First-principles data

With r2SCAN+rVV10, we obtain for Mo(CO)6 on an otherwise clean Cu(111) surface (adsorbed without dissociation, 1.14/nm²) (remark: at best metastable, as a reacted form is lower in r2SCAN+rVV10) a shortest nonbonded distance from adsorbate O to surface Cu of 2.99 Å.